DFT-LDA gives a neutral hafnium-on-tellurium antisite defect (site 4 of 4) in trigonal Hf3TiSe4Te4 in P3m1 (36 atoms/cell) an average DOS within approximately ±0.4 eV of the Fermi level of 0.501 states/eV per atom. N12 predicts that sulfur on the nitrogen site in orthorhombic Zr3AlN in Cmcm (1/6 substitution) has an average DOS within approximately ±0.4 eV of the Fermi level of 0.581 states/eV per atom.